Simulation summary

the gas-phase reaction WO(NMe2)4 → W(O)H(NMe2)3 + MeN=CH2 was studied in CCSD(T)//PBE0-D3(BJ) (remark: not checked against measurements), where its reaction enthalpy at 298 K equals 124.0 kJ/mol.
Within ωB97M-V//PBE0-D3(BJ), the gas-phase reaction InH2(NEtMe) → InH3 + MeN=CHMe (remark: not checked against measurements) is found to have a reaction enthalpy at 298 K of 89.5 kJ/mol, a Gibbs energy of reaction at 298 K and 1 bar of 44 kJ/mol, a Gibbs energy of reaction at 500 K and 1 bar of 12 kJ/mol and a Gibbs energy of reaction at 700 K and 1 bar of -19 kJ/mol.
Within PBE0-D3(BJ), the gas-phase reaction Mn(iPr-amd)2 + NH3 → Mn(NH2)(iPr-amd) + HiPr-amd (iPr-amd: N,N'-diisopropylacetamidinato) (remark: not checked against measurements) is found to have a reaction enthalpy at 298 K of 92.1 kJ/mol and a reaction entropy at 298 K and 1 bar of 55 J/(mol K).
the bimolecular gas-phase exchange BCl3 + SiH(CH3)3 → BHCl2 + SiCl(CH3)3 was studied in PBE0-D3(BJ)//ωB97X-D3(BJ) (remark: not checked against measurements), where its reaction enthalpy at 298 K equals -39.2 kJ/mol.
the gas-phase reaction Zr(NMe2)3(OEt) → ZrH(NMe2)3 + MeCHO was studied in PBE0-D3(BJ) (remark: not checked against measurements), where its reaction enthalpy at 298 K equals 233.8 kJ/mol and its reaction entropy at 298 K and 1 bar equals 150 J/(mol K).
Within r²SCAN-D4//PBE0-D3(BJ), the gas-phase reaction NiHBr → Ni + HBr (remark: not checked against measurements; a ground state's spin is unsure; the program warned about an electronic state) is found to have a reaction enthalpy at 298 K of 220.2 kJ/mol.
Within CCSD(T)//PBE0-D3(BJ), the gas-phase reaction BiH2(NHtBu) → BiH2(NH2) + Me2C=CH2 (remark: not checked against measurements) is found to have a reaction enthalpy at 298 K of 66.1 kJ/mol.
the formation of WO(SiH2F)F3 from WOF4 and SiH2 via gas-phase insertion was studied in r²SCAN-D4//ωB97X-D3(BJ) (remark: the same calculation in ωB97M-V missed its lab check on transition metals' reaction enthalpies), where its reaction enthalpy at 298 K equals -228.5 kJ/mol.